Calculated properties

Crystal & Symmetry & System & Functional & Remark & Result \\
\hline
one Sc atom on free-standing monolayer 1T-PtS2 with one S vacancy in the upper face & - & where it lands from below & r2SCAN+rVV10 & - & net Bader charge of Sc 1.74 e; Hirshfeld atomic spin moment, Sc 0.04 μB; total magnetization 1 μB; minimum Sc–S separation 2.34 Å; minimum Sc–Pt separation 2.64 Å \\
tantalum disilicide (TaSi$_2$) & P6$_2$22, #180 & Zr solute, rich limits from the elemental reference phases or the onset of spontaneous vacancy formation, neglecting secondary compound phases & r2SCAN & this method missed its lab check; this route is in doubt & equilibrium E$_a$ for Ta-vacancy-assisted diffusion from the ground-state site, Ta-rich 9.06 eV; Q (V_Ta mechanism, equilibrium, Si-rich, from the most stable site) 7.68 eV \\
the gas-phase ion-pair formation e⁻ + Cr(CO)4(NH3) → Cr(CO)4⁻ + NH3⁺ + e⁻ & - & - & PBE0-D3(BJ)//ωB97X-D3(BJ) & not checked against measurements & thermodynamic threshold (T = 0 K) 9.57 eV \\
ordered Hf$_{0.5}$Zr$_{0.5}$O$_2$ & Pc, #7 & (Sr$_{\mathrm{Hf}}$ + Y$_{\mathrm{Zr}}$) complex, polar orthorhombic phase, Hf and Zr in alternate (001) planes, charge -1, atom: Sr with 8 O at 2.34 to 2.92 Å, part of the defect & r2SCAN ΔSCF & such values missed their lab check, which had only other elements & ΔE$_B$(Sr 3d) relative to Sr_Hf (q = -2) 1.21 eV; Sr 3d BE shift due to initial-state effects, relative to the Sr-on-Hf defect at q = -2 1.19 eV; core-hole screening contribution to the Sr 3d binding-energy shift with respect to substitutional Sr_Hf with charge -2 0.02 eV \\
wurtzite GaN & P63mc & In on Ga's site next to Mn on Ga's site, charge +1, spin 3/2, about C1 symmetry, nucleus: Ga with 4 N at 1.93 to 1.99 Å, 3.21 Å from the atom with the most spin & PBEsol on HSE06 geometries & - & ⁶⁹Ga quadrupole coupling constant 12.1 MHz; spin density integrated over the atom's Voronoi cell 0.017 electrons \\
the second intermediate in the aqueous cleavage of the Si-N bond of Si(NH2)(OH)2-NHSiH3 (a cluster model of silicon nitride) by HF with HCl & - & 3 further explicit waters, etchant at 1 mol/L, its parts already together, associative path; at this point: adduct & B3LYP-D4/C-PCM & - & Si–N_LG distance (LG: leaving group) 1.955 Å; length of the new Si-F bond 1.648 Å; ∠(new ligand–central atom–leaving group) 86 degrees \\
α-cristobalite SiO$_2$(101) with 4.9 NH$_2$ per 100 Å² & - & etch step (*O)3SiF + HF(g) → (*O)2SiF2 + *OH (HF breaking the Si-O back bond), lateral cell size: 1.63 nm² & HSE06-D3(BJ)//r2SCAN+rVV10 with a ωB97M-V cluster correction & not checked against measurements; the surface is metastable, as it has a lower form & adsorption energy of the pre-reaction complex (negative if exothermic) -0.63 eV; energy of reaction (infinitely separated reactants to product) 0.18 eV \\
(10$\bar{1}$0) surface of fluorinated wurtzite-type ZnO, 11.9 F atoms/nm² & - & ligand transfer F* + SiCl2(CH3)2 → Cl* + SiFCl(CH3)2, which hands Cl to a top Zn atom (originally bonded to 4 F and 1 O), in-plane supercell area: 1.34 nm2 & r2SCAN+rVV10 & not checked against measurements; the surface is metastable, as it has a lower form & lowest bound-state energy found, referenced to the separated reactants -1.74 eV; reaction energy from the deepest bound state found to the separated products 0.73 eV \\
a Ge vacancy near the interface of SiO2 on Si0.75Ge0.25(001) strained to Si & - & 6.1 Å into the Si0.75Ge0.25 from interface 2, at a site bonded to 1 Ge + 3 Si & r2SCAN & one site in one model; a nearby site is lower; a lower state of another sort isn't counted; the same calculation in HSE06 missed its lab check & effective correlation energy U_eff at charge state +1 0.37 eV \\
an adlayer of CH3 on Al-terminated NiAl(100) & - & 1.0 nm² cell & rev-vdW-DF2 & not checked against measurements & ΔE$_{ads}$ per adsorbate (mean, 11.0 nm^-2, negative = exothermic) -2.08 eV \\
reaction Ru(PhEt)(chd)* → Ru(cyclo[C(CHCH3)CHCHCHCHCH])(chd)* + H* on Ru(0001) & - & PhEt: ethylbenzene, chd: 1,3-cyclohexadiene & harmonic transition-state theory on r2SCAN+rVV10//rev-vdW-DF2 & the same calculation in rev-vdW-DF2 missed its lab check on barriers; an adsorbate's ring lies on the surface, and has nearly left its metal & 300 °C reverse rate constant per site at unit coverages, log10(k/s⁻¹) -14.8 \\
low-density amorphous InGaZnO$_4$ (4.75 g/cm³) & - & O atom (neighbours Ga at 1.80 Å (which has 4 O), Ga at 1.84 Å (4 O), Zn at 2.03 Å (4 O)), quenched sample no. 6, free of defects, convolved with a 1 eV broadening function, energies calibrated on the observed peak of ZnO & LAK with a full core hole on r2SCAN geometries & not checked against measurements; a learned potential made the glass & O K-edge XANES peak cross-section (only peak) 1.16 Mb \\
polar orthorhombic (Pca21) HfO$_2$ with Mg on 6.25% of the cation sites and compensating vacancies on 3.12% of the O sites & - & (001)-oriented film at -2% biaxial strain, single Hf$_{30}$Mg$_2$O$_{62}$ special quasirandom structure, lowest unconstrained polarization-switching path found for 32 formula units & r2SCAN+rVV10 & not checked against measurements & transition-state energy for polarization switching, relative to the initial polar state 37.2 meV per formula unit \\
7-cation-layer α-Al$_2$O$_3$(0001) slab (corundum, R$\bar{3}$c) in vacuum & - & Miller indices for a 4.8 × 4.8 × 13.0 Å cell, 2×2 supercell, unpassivated, 1 Ga_Al per 78 Å² cell, dopants in the central layers & r2SCAN+rVV10 & not checked against measurements & avg. effective CN of Ga 5.7; average Ga bond length 1.953 Å; mean Bader charge q$_B$ of gallium 1.98 e; mean change in the vectors of bonds distant from the dopant sites 0.00 Å \\
rutile germanium dioxide & P4$_2$/mnm, #136 & Zn$_{\mathrm{Ge}}$ defect, charge 0, spin 1, about Cs symmetry, nucleus: Zn with 6 O at 1.94 to 2.09 Å, part of the defect, 2.09 Å from the atom with the most spin & DD-PBE0 on HSE06 geometries & the isotropic part lacks core polarization & isotropic part of the zinc-67 hyperfine coupling -32.5 MHz; b(⁶⁷Zn) (hyperfine convention A∥ = a + 2b) 10.8 MHz \\
homogeneous gas reaction SiCl$_4$ + GeH$_2$ → GeH$_2$ClSiCl$_3$ (bond insertion) & - & - & PBE0-D3(BJ)//ωB97X-D3(BJ) & - & Δ$_r$H(298 K) -167.1 kJ/mol \\